Simulation summary

Within HSE06, a C substitutional on Ge (C_Ge) in triclinic ordered GeSe0.75S0.25 (P-1, #2) (ordered alloy, Wyckoff position 2i, CN = 3 (Se), d_avg = 2.55 Å, Δμ = 0 relative to the pure elements) (remark: not checked against measurements) is found to have a midgap formation energy of 4.16 eV, an equilibrium charge state for a mid-gap Fermi level of 0.00 e, a formation energy at the VBM for charge state +2 of 3.34 eV, a formation energy at the VBM for charge state +1 of 3.49 eV and a formation energy at the VBM for charge state 0 of 4.16 eV.
amorphous indium zinc oxide (In:Zn = 1:1 in atomic ratio) with interstitial hydrogen (site-averaged value) was studied in HISS (remark: a learned potential made the glass; not checked against measurements; in r2SCAN it would probably ionise first at some sites; a larger cell would probably lower r2SCAN's barrier at some sites), where its minimum single-hop migration barrier of H among metal sites, q = -1 equals 0.86 eV.
Within r2SCAN + T-matrix and Boltzmann transport, Cd on Si's site in 3C-SiC (F-43m) (charge -2, no free-carrier scattering, 1e20 defects/cm³, 300 K, relaxation-time approximation) (remark: this method missed its lab check on dopants that give free carriers; the defect's scattering is probably a little low; may not be converged in the phonon mesh) is found to have a frequency at which the cumulative κ_L reaches 50% of its total of 2.6 THz and a MFP below which phonons contribute 50% of the lattice thermal conductivity of 690 nm.
detachment of acac from BH2 in BH2OC(CH3)(CHC(CH3)(O))* on Ru(10-15), with both fragments remaining adsorbed (acac: acetylacetonate) was studied in r2SCAN+rVV10//rev-vdW-DF2 (remark: not checked against measurements), where its energy of reaction with all species adsorbed separately equals -0.31 eV.
Within scalar-relativistic Hartree-Fock, the zirconium–antimony neutral-atom pair in isolation (lowest-lying state found, measured from the free-atom dissociation limit) (remark: not checked against measurements) is found to have a pair potential V(r) at r = 0.8 Å of 608.9 eV, a pair potential V(r) at r = 0.9 Å of 380.8 eV, a pair potential V(r) at r = 1 Å of 249.4 eV, a pair potential V(r) at r = 1.1 Å of 168.8 eV, a pair potential V(r) at r = 1.2 Å of 115.7 eV and a pair potential V(r) at r = 1.3 Å of 79.62 eV.
The reaction O-[C8H11O2Si]* + HfCl4 → O-HfCl3* + [C8H11O2Si]Cl at a full inhibitor layer of trimethoxy(phenyl)silane (bound by SiPh(OMe)3 + H* → SiC8H11O2* + CH4O; 2.1 per nm²) on amorphous SiO2 with 4.1 OH per nm² (1.45 nm² cell, gas at 10 Pa) was studied in transition-state theory on rev-vdW-DF2//r2SCAN+rVV10 (remark: not checked against measurements; one patch of a glass that a learned potential made; the slab has a lower form; with estimated vibrations), where its lg(k/s⁻¹) for the reaction starting from the adsorbed state, 250 °C equals -10.7.
Within scalar-relativistic MP2, the rhodium–lutetium neutral-atom pair in isolation (lowest-lying state found, measured from the free-atom dissociation limit) (remark: not checked against measurements; far from CCSD(T), as second order isn't enough) is found to have a pair potential V(r) at r = 1.8 Å of -4.132 eV and a pair potential V(r) at r = 2 Å of -6.038 eV.
An O atom (bonded to 2 Ga and 1 Zn; 3.65 Å from the defect) at interstitial H (charge -1; as H on metal; nearest metals Zn at 1.6 Å, Ga at 1.8 Å, Zn at 2.8 Å, Zn at 2.9 Å and Ga at 2.9 Å) in amorphous phase of In-Ga-Zn-O with 1:3:2 cation stoichiometry was studied in r²SCAN (remark: not checked against measurements; a learned potential made the glass; usually not the lowest form at this charge; without the cell's charged background, about 0.2 eV higher per unit of positive charge; with the core hole its sign may differ), where its O 1s binding energy shift without final-state effects, relative to the O average in the defect-free film equals -0.58 eV and its O 1s binding energy shift in the initial-state approximation, relative to the same atom without the defect equals -0.42 eV.
Within rev-vdW-DF2, SiH3N(CH3)2 on Ni-terminated δ-Ni2Si(100), axes b < a < c (remark: this method missed its lab check; some starts fell apart, so it may be short-lived) is found to have an adsorption energy (negative values indicate binding) of -2.26 eV and a formation energy ΔE_f with respect to gaseous CH4, NH3, SiH4 and H2 of -0.64 eV.
Within HSE06, Si-site C near the boundary between SiO2 and polar-face 4H-SiC (0.8 Å into the 4H-SiC from interface 1, the Si face, (0001), of 4H-SiC against SiO2, at a site bonded to 3 C + 1 O) (remark: one site in one model) is found to have a total spin magnetic moment (q = 0) of 0.00 Bohr magnetons, a distance from the C atom to its nearest bonded neighbor, O, in the 0 charge state of 1.436 Å and an intrinsic atomic orbital charge, C atom, q = 0 of 0.28 e.
Within RPBE//rev-vdW-DF2, AlHF2(ads) on RuAl(100) with Al termination (remark: the same calculation in rev-vdW-DF2 missed its lab check) is found to have an adsorption energy (negative values indicate binding) of -1.87 eV and a formation energy referenced to solid Al and gas-phase HF and H2 of -3.95 eV.
Within RPBE on r2SCAN+rVV10 geometries, one Ta atom on free-standing single-layer h-BN with a tetravacancy (one N and its three neighbours) having 6 H-terminated rim atoms, one H each (remark: the same calculation in r2SCAN+rVV10 missed its lab check; a lower state that displaces an atom of the sheet isn't counted) is found to have a depth of the deepest binding site below the free-atom energy (positive if bound) of 0.33 eV and an energy of the most strongly bound site measured from the adatom state on the pristine sheet of -0.23 eV.
the reaction AlCl2(NC4H8)(g) + e⁻ → AlCl(NC4H8)⁺(g) + Cl⁻(g) + e⁻ (ligand: pyrrolidino) was studied in r2SCAN-D4//ωB97X-D3(BJ) (remark: not checked against measurements), where its 0 K thermochemical threshold energy equals 8.51 eV.
CH2CHCCH2* → CH2CCHCH* + H* on Rh(111) was studied in r2SCAN+rVV10//rev-vdW-DF2 (remark: the same calculation in rev-vdW-DF2 missed its lab check; the slab's lower magnetic state isn't used), where its forward barrier E_a,fwd, referenced to the adsorbed reactant equals 0.38 eV.
An O atom (neighbours Zn at 1.98 Å (which has 5 O), Zn at 2.12 Å (4 O), In at 2.14 Å (6 O), In at 2.23 Å (5 O); 3.48 Å from the defect) at an O vacancy holding one H (charge +1; as H on metal; the missing O was bonded to 2 In and 1 Zn; nearest metals In at 1.8 Å, Zn at 1.9 Å, In at 2.1 Å, In at 3.3 Å and Zn at 3.4 Å) in amorphous phase of In-Ga-Zn-O with 3:1:1 cation stoichiometry was studied in r²SCAN (remark: such values missed their lab check; a learned potential made the glass; includes a lasting rearrangement of the glass), where its ¹⁷O quadrupole coupling C_Q (eQV_zz/h) equals 2.40 MHz and its asymmetry parameter of the nuclear quadrupole interaction equals 0.74.
Within RPBE//rev-vdW-DF2, atomic H adsorbed on Al/Ni-terminated NiAl(110) precovered with 6.4 CN per nm² (0.94 nm² cell) (remark: the same calculation in rev-vdW-DF2 missed its lab check on clean surfaces) is found to have a reaction energy of formation from gaseous H2 of 0.15 eV and an adsorption energy difference from the bare surface (positive if weaker) of 0.33 eV.
Within DD-PBE0, self-trapped holes (a peroxide at charge +2) in amorphous In-Ga-Zn oxide (In:Ga:Zn = 2:1:3) (on atoms within a few Å of an O site at the top of the valence band, originally bonded to Zn at 2.00 Å, Zn at 2.00 Å, Zn at 2.05 Å, In at 2.14 Å) (remark: a learned potential made the glass; not checked against measurements, and a related check on crystals missed; one site in one model) is found to have an E_CBM - E(2+/0) of 1.77 eV and an E(2+/0) - E_VBM of 1.26 eV.
Within rev-vdW-DF2, C6* (chain) → CCCC* + C2* on Ir(211) (chain-C6: a chain of bare carbon atoms) (remark: this method missed its lab check) is found to have a forward barrier E_a,fwd, referenced to the adsorbed reactant of 1.25 eV.
H2 adsorbed on hydroxylated monoclinic ZrO2(-111), with 4.5 bridging OH per nm², carrying the product of MoCl5 → MoCl4* + Cl* (1.33 nm² periodic slab model) was studied in transition-state theory on optB88-vdW//r2SCAN+rVV10 (remark: not checked against measurements; the precursor's own reaction is doubtful; the reference surface relaxed to a lower form), where its base-10 logarithm of the rate constant for desorption of the intact molecule in s⁻¹ at 150 °C equals 12.9, its base-10 logarithm of the rate constant for desorption of the intact molecule in s⁻¹ at 250 °C equals 13.0, its base-10 logarithm of the rate constant for desorption of the intact molecule in s⁻¹ at 350 °C equals 13.0 and its base-10 logarithm of the rate constant for desorption of the intact molecule in s⁻¹ at 450 °C equals 13.1.
Within binary-encounter-Bethe (BEB) theory on Hartree-Fock orbitals with an ωB97M-V threshold, gaseous c-C4HF7 (name: heptafluorocyclobutane) (remark: not checked against measurements; its ionization threshold is unsure) is found to have a position of the maximum in the electron ionisation cross-section of 122 eV.
Within ωB97X-D3(BJ), the bimolecular gas-phase exchange Al(C2H5)3 + SiH2Cl2 → Al(C2H5)2Cl + SiH2ClCH2CH3 is found to have a reaction entropy ΔS_r (298 K, 1 bar) of 9.0 J/(mol K) and a ΔZPE_rxn of 4.2 kJ/mol.
Within DD-PBE0 on HSE06 geometries, an Al vacancy defect adjacent to an O vacancy defect (Vac_Al–Vac_O) in theta-Al2O3 (charge +2, spin 3/2, on the Al site with 4 O at a mean 1.77 Å and the O site with 3 Al at a mean 1.83 Å, about Cs symmetry, nucleus: O with 3 Al at 1.80 to 1.94 Å, 2.98 Å from the atom with the most spin, mean of 2 alike) (remark: the ground state is unsure) is found to have an isotropic hyperfine parameter a for ¹⁷O of -16.3 MHz, an electron–nuclear dipolar coupling constant T for ¹⁷O (A∥ = A_iso + 2T) of -28.4 MHz, an oxygen-17 quadrupole coupling constant (QCC) of -7.64 MHz and an atomic spin population (Voronoi partitioning) of 0.519 electrons.
Within PBEsol (partly with r2SCAN force constants) + T-matrix and Boltzmann transport, a Sb substitutional on Ga (Sb_Ga) in beta-Ga2O3 (1 × 10²⁰ charge-neutral defects per cm³ on octahedral gallium sites) (remark: the same calculation in r2SCAN missed its lab check; the longest shear waves are probably too slow) is found to have a mean defect scattering rate of 1 THz phonons of 1.7 ns⁻¹.
gaseous CHF3 (name: trifluoromethane) was studied in ωB97M-V//ωB97X-D3(BJ), where its ΔE for cation relaxation from the neutral equilibrium structure equals -0.89 eV.
As in an interstitial position (As_i) in monoclinic WO3 (P2_1/c, #14) was studied in r2SCAN with HSE06 band edges + a hydrogenic model with r2SCAN's band mass (remark: a lower state may be missing; the host's gap is unsure), where its E(3+/2+) - E_VBM equals 3.00 eV, its E_CBM - E(3+/2+) equals 0.11 eV, its E(2+/+) - E_VBM equals 3.05 eV, its E_CBM - E(2+/+) equals 0.05 eV, its E(+/0) - E_VBM equals 3.09 eV and its E_CBM - E(+/0) equals 0.01 eV.
A F substitutional on S (F_S) in 2H-WS2 (P6_3/mmc, #194) was studied in r2SCAN+rVV10 with HSE06 band edges (remark: this method missed its lab check), where its most positive thermodynamically stable charge state equals 1 e and its lowest stable defect charge state equals -1 e.
trigonal Pt2Al3 (P-3m1, #164) (0.2 at% Pt above stoichiometry) was studied in r2SCAN + dilute-defect thermodynamics (remark: this method missed its lab check on diffusion in compounds), where its E_a,eff for V_Al-mediated diffusion along [001] at 300 °C (formation + migration) equals 2.03 eV and its c-axis effective activation energy for diffusion mediated by Al interstitials at 300 °C, E_f + E_m equals 3.16 eV.
A F substitutional on O adjacent to H in an interstitial position (F_O–H_i) in m-HfO2 (charge -1, spin 1/2, on the O site with 3 Hf at a mean 2.08 Å, about C1 symmetry, nucleus: Hf with 7 O at 2.05 to 2.22 Å, 4.08 Å from the atom with the most spin) was studied in PBEsol on HSE06 geometries (remark: hardly checked against measurements for such a metal; this charge is never the stable one; the orbital term is left out, and may be large; the isotropic part lacks core polarization), where its ¹⁷⁷Hf Fermi contact hyperfine interaction equals 21.9 MHz and its b(¹⁷⁷Hf) in A∥ = a + 2b equals -0.97 MHz.
The reaction Te (adatom) + Si (top layer) → Te (top layer) + Si (adatom) (an adatom's exchange into the top layer) on clean Si(001)-(2×1) under −3.0% biaxial strain (2.22 nm² simulation cell) was studied in RPBE//r2SCAN+rVV10 (remark: not checked against measurements), where its reaction energy equals 0.96 eV and its reaction energy for forming the product at the most favourable site found equals 0.45 eV.
Within harmonic transition-state theory on optB88-vdW//rev-vdW-DF2, cyclo[CCHCHCHCH](ads) → cyclo[CCCHCHCH](ads) + H(ads) over Si-terminated NbSi2 (10-12) (remark: the same calculation in rev-vdW-DF2 missed its lab check on barriers; the surface itself rearranges) is found to have a log10 of the forward rate constant in s⁻¹ at 200 °C of 3.8, a log10 of the forward rate constant in s⁻¹ at 300 °C of 5.4, a log10 of the forward rate constant in s⁻¹ at 400 °C of 6.6 and a log10(k_rev/s⁻¹) at 300 °C, per site at unit coverages of 1.4.
Within PBEsol, the band of the bend of PH bonded to Ga, In and P (the higher in wavenumber of 2 such; one mode per cell) at the reacting site before the step PH3(g) + H* → PH2* + H2(g) (at a surface P atom; with one H on each dimer) on H-covered In0.5Ga0.5P(001)-2×2 (slab model with a cell area of 1.3 nm²) (remark: not checked against measurements) is found to have a surface-normal component of the infrared intensity per cell of 0.1 km/mol.
the gas-phase reaction Sn(tBu)(NMe2)3 + H2O → Sn(tBu)(NMe2)2(OH) + HNMe2 was studied in PBE0-D3(BJ), where its absolute value of the TS imaginary frequency equals 913 1/cm, its d_TS(O-H), breaking bond equals 1.231 Å, its d_TS(Sn-N), breaking bond equals 2.188 Å, its length of the incipient N-H bond at the first-order saddle point equals 1.255 Å and its length of the incipient Sn-O bond at the first-order saddle point equals 2.409 Å.